- Y2Pd2Au [P4/mbm], (100) surface, 3.7 Å film: LDA (remark: doubtful: it includes the strain energy of another functional's geometry) γ_surf 1.57 J/m2
- GaO [Immm]: r2SCAN+D3(BJ) calculated minimum direct band gap 2.504 eV
- In4PAs2Sb [I-42m], (1 0 0) surface, 12.3 Å thick layer: MS-B86bl (remark: doubtful: it includes the strain energy of another functional's geometry) γ_surf 0.76 J/m2
- Sr2Pt2Sn [P-1], Ca substituting for Sr, 1 in 12: PBEsol density of states within about 0.4 eV of the Fermi energy 0.476 states/eV per atom
- InAg4 [R-3m], (10-11) surface, 5.1 Å thick layer: HSE06 density of states within about 0.2 eV of the Fermi energy 0.262 states/eV per atom
- Ni3IrHf2Si4 [P-4m2], Zr dopant on a Hf site, substitution level 1/8: HSE06 density of states within about 0.4 eV of the Fermi energy 0.221 states/eV per atom
- Sn2Pt4YCa [P-6m2], Ag dopant on a Pt site (next to 3 Ca, 4 Pt, 3 Sn and 1 Y), substitution level 1/16: r2SCAN+SOC energy of substitution 0.87 eV
- CuScSe2 [P2/m], I dopant on a Se site (next to 2 Cu and 3 Sc), substitution level 1/16: r2SCAN (remark: doubtful: it includes the strain energy of another functional's geometry) energy of substitution 1.44 eV
- Pd8Pt2Rh [C2/m]: HSE06 density of states within about 0.4 eV of the Fermi energy 1.169 states/eV per atom
- SnPt4La2Si3 [P-4m2], neutral antisite Pt on the La sublattice, 30-atom supercell, referenced to the pure elements: PBEsol energy of formation 4.52 eV
- Ga2ZnAg4Ca [R-3m], (10-10) surface, 5.1 Å thick layer: PBEsol work function Φ 3.89 eV
- GaAuMg2Se4 [I-42m], neutral vacancy on the Ga sublattice, 32-atom supercell, referenced to the pure elements: PBEsol energy of formation 3.57 eV
- Ni2SrSi [Pmmn]: r2SCAN+rVV10 average volume per atom 18.1 Å³/atom
- Cu3LaBa2O7 [P4mm], Cl dopant on an O site (site 3 of 4), substitution level 1/28: r2SCAN+D4 (remark: doubtful) energy of substitution 1.52 eV
- Ni4RhSc [F-43m]: HISS density of states within about 0.4 eV of the Fermi energy 0.559 states/eV per atom, spin polarization near the Fermi level -60.32 %, max. atomic spin moment ms 1.005 μB
- NaH3O2 [Pbca], neutral vacancy on the H sublattice (site 3 of 3), cell size N_atoms = 48: r2SCAN-L net spin magnetisation per cell 1 μB
- KCl3 [P-1], S substituting for Cl (4-fold site), 1 in 24: r2SCAN net spin magnetisation per cell 1 μB, max. atomic spin moment ms 0.447 μB
- Ca5Si2Bi [Fmmm], neutral vacancy on the Bi sublattice, cell size N_atoms = 32: r2SCAN average outward relaxation of the first-neighbor shell around the defect 0.006 Å, maximum atomic displacement in the host lattice 0.148 Å
- ordered Hf0.5Ti0.5F3 [Fm-3m], O dopant on a F site, doped with 16.7% oxygen: PBEsol lattice parameter a 8.015 Å, mean dopant-site bond length (CN = 2) 1.861 Å, volume change per atom -4.357 %
- RhTeS2 [R-3m], (11-20) surface, 8.8 Å thick layer: PBEsol density of states within about 0.2 eV of the Fermi energy 0.315 states/eV per atom
- Cu2O3 [Fdd2], (1 1 0) surface, 3.7 Å thick layer: r2SCAN average distance from each atom to its closest neighbor 1.755 Å, slab thickness between the outermost nuclei 3.308 Å, minimum nearest-neighbour distance 1.743 Å
- Pd8Rh [I4/mmm]: MACE-MPA-0 (machine-learned potential) heat of formation 0.03 eV atom⁻¹
- In2NbHf5 [C2/m], Mg dopant on an In site, substitution level 1/8: r2SCAN lattice parameter a 6.165 Å, lattice parameter b 6.164 Å, lattice parameter c 9.606 Å, mean dopant-site bond length (CN = 12) 3.151 Å, volume change per atom -0.015 %
- Ba3Ti2SnO9 [Cmm2], neutral Sn-on-Ti antisite, 30-atom cell: HSE12s calculated widest DOS gap near the Fermi level EF 4.773 eV, calculated electronic gap between occupied and empty levels 4.773 eV